First-principles data

With PET-MAD-S 1.6 (machine-learned potential), we obtain for TaNbC2 [P4/mmm] an elastic constant C44 of 86.14 GPa, a Poisson's ratio (Hill average) of 0.260, a longitudinal speed of sound in a polycrystal of 6.121 km/s, a transverse speed of sound in a polycrystal of 3.485 km/s and an elastic Debye temperature of 515.4 K.